Simulation summary

With r2SCAN, we obtain for hexagonal Pd2Ge (P-62m) an electrical resistivity of a square nanowire 8 nm wide at room temperature (r2SCAN) of 29.6 μΩ cm. With r2SCAN, we obtain for fluorite-type cobalt disilicide (Fm-3m) an electrical resistivity of a square nanowire 8 nm wide at room temperature (r2SCAN) of 19.1 μΩ cm. Calculations on Ta3B4 (Immm) with r2SCAN yield an electrical resistivity of a square nanowire 8 nm wide at room temperature (r2SCAN) of 18.4 μΩ cm. With r2SCAN, we obtain for Tl6IO12 (R-3) an electrical resistivity of a square nanowire 8 nm wide at room temperature (r2SCAN) of 77.8 μΩ cm. Calculations on Cd5Ag5Sr2 (Cmmm) with r2SCAN yield an electrical resistivity of a square nanowire 8 nm wide at room temperature (r2SCAN) of 20.0 μΩ cm. Calculations on Y4As3S (I4/mmm) with r2SCAN yield an electrical resistivity of a square nanowire 8 nm wide at room temperature (r2SCAN) of 39.1 μΩ cm. With r2SCAN, we obtain for ZrTa2C3 (P-3m1) an electrical resistivity of a square nanowire 8 nm wide at room temperature (r2SCAN) of 34.2 μΩ cm. Calculations on BiZr2Sc (Cmcm) with r2SCAN yield an electrical resistivity of a square nanowire 8 nm wide at room temperature (r2SCAN) of 80.8 μΩ cm. With r2SCAN, we obtain for In2Pd2Sc (P-3m1) an electrical resistivity of a square nanowire 8 nm wide at room temperature (r2SCAN) of 15.3 μΩ cm. With r2SCAN, we obtain for AlZr4N2 (Cmcm) an electrical resistivity of a square nanowire 8 nm wide at room temperature (r2SCAN) of 37.4 μΩ cm. Calculations on RuNb4 (R-3m) with r2SCAN yield an electrical resistivity of a square nanowire 8 nm wide at room temperature (r2SCAN) of 20.5 μΩ cm. With r2SCAN, we obtain for AlCu3Ca2Ge4 (C222) an electrical resistivity of a square nanowire 8 nm wide at room temperature (r2SCAN) of 35.7 μΩ cm.